Simulation summary

Calculations on a (010)-oriented surface of Li2Sr3Ge3 in Cmcm, No. 63 with r²SCAN+rVV10 yield a γ_surf of 0.8 J m⁻².

Calculations on a (201)-oriented surface of La3Ti2Ge2Si2N11 in Pba2, No. 32 with r2SCAN yield a γ_surf of 1.7 J m⁻².

With r2SCAN, we obtain for the (0001) surface of Hg3CrO6 in P3121 (no spin) a γ_surf of 0.2 J m⁻².

Calculations on the (101) surface of Mg4Pt3H4 in I4/mmm with r2SCAN yield a γ_surf of 0.9 J m⁻².

Calculations on the (001) surface of KMg2BiSe in P2/m with r²SCAN+rVV10 yield a γ_surf of 0.4 J m⁻².

With r2SCAN, we obtain for a (01-15)-oriented surface of CaGa3N3 in R3m, No. 160 (remark: may be polar) a γ_surf of 1.3 J m⁻².

With r2SCAN, we obtain for a (331)-oriented surface of Ta2WRu in Fm-3m, No. 225 a γ_surf of 3.4 J m⁻².

Calculations on the (110) surface of Zn4Ga3B3O13 in P-43n with r2SCAN yield a γ_surf of 1.4 J m⁻².

Calculations on a (011)-oriented surface of ordered Cs2Te1.5S1.5 in P21, No. 4 with r²SCAN+rVV10 yield a γ_surf of 0.3 J m⁻².

With r2SCAN, we obtain for a (010)-oriented surface of HgCd3In2As2S4 in P1, No. 1 a γ_surf of 0.4 J m⁻².

With r2SCAN, we obtain for a (114)-oriented surface of Ta3Tc in P4/mmm, No. 123 a γ_surf of 3.2 J m⁻².

Calculations on the (2-1-16) surface of NiSn(BO3)2 in R-3 with r²SCAN+U yield a γ_surf of 1.3 J m⁻².

Calculations on a (110)-oriented surface of Cu6AgAu6 in I4/mmm, No. 139 with r2SCAN yield a γ_surf of 1.3 J m⁻².

Calculations on a (2-1-12)-oriented surface of SrZrTeO6 in P312, No. 149 with r2SCAN yield a γ_surf of 1.0 J m⁻².

Calculations on the (010) surface of BaPd4Sb3 in Cmcm with r2SCAN yield a γ_surf of 0.5 J m⁻².

Calculations on a (100)-oriented surface of Cs2RbAsTe3 in C2/c, No. 15 with r²SCAN+rVV10 yield a γ_surf of 0.3 J m⁻².

With r2SCAN, we obtain for a (221)-oriented surface of Ta3O2 in P4/mmm, No. 123 a γ_surf of 2.0 J m⁻².

Calculations on a (110)-oriented surface of GdBiFe2O6 in Pmn21, No. 31 with r2SCAN yield a γ_surf of 0.9 J m⁻².

Calculations on a (110)-oriented surface of Ca7LuPd8 in Pm-3m, No. 221 with r2SCAN yield a γ_surf of 0.8 J m⁻².

Calculations on a (10-2)-oriented surface of TlGaAlI3 in P21/m, No. 11 with r²SCAN+rVV10 (remark: perhaps lowered by a distortion) yield a γ_surf of 0.3 J m⁻².

With r2SCAN, we obtain for a (10-14)-oriented surface of BZO in Pm-3m, No. 221 a γ_surf of 1.3 J m⁻².

With r2SCAN, we obtain for a (21-31)-oriented surface of LaPd2Cd3 in P6/mmm, No. 191 a γ_surf of 0.9 J m⁻².

Calculations on the (10-10) surface of Ga3AlAs4 in P3m1 with r²SCAN+rVV10 yield a γ_surf of 0.8 J m⁻².

Calculations on a (01-16)-oriented surface of Fe7Ru2Si9 in P-3m1, No. 164 (without spin polarization) with r2SCAN yield a γ_surf of 1.8 J m⁻².